Simulation summary

GGA-PBEsol run on platinum (Fm-3m), substitutional Pd on the Pt site at the 1/2⟨110⟩ 60° dislocation, Burgers vector 1/2⟨110⟩, line along ⟨110⟩, glide plane (111), one defect per 8.3 Å of line finished: Pd nearest-neighbour distance in bulk = 2.76 Å, Löwdin partial charge of Pd in bulk material = 0.17 e